Computed values

compound & space group & theory & remark & energy of mixing ΔE$_{mix}$ (reference states: AgHg$_2$GaSe$_4$ and AgHg$_2$GaS$_4$, both in space group I-42m) [meV per atom] \\
\hline
monoclinic GaHg$_2$AgSe$_3$S & Cm & PBE0-1/3 & doubtful: it includes the strain energy of another functional's geometry & 3.083 \\